Simulation summary

With r²SCAN, we obtain for V_{Hf}^× in alpha-NaFeO2-type SrHfN2 (28-atom cell) (remark: doubtful: the moment doesn't fit the electron count, so bands are partly filled on this k-mesh) a total spin magnetic moment of the cell of 3.549 μ_B and a largest local magnetic moment (spin contribution) of 0.341 μ_B.

With GGA-PBEsol, we obtain for V_{Si}^× (site 2 of 2) in HfZrSi2O8 (I-4m2, no. 119) (36-atom cell) a total spin magnetic moment of the cell of 4 μ_B and a largest local magnetic moment (spin contribution) of 0.782 μ_B.